Calculated properties

1. Mg6RhIn2 (P31m), neutral Rh-on-In antisite, 54-atom cell, from the pure elements: r2SCAN meta-GGA formation energy -0.28 eV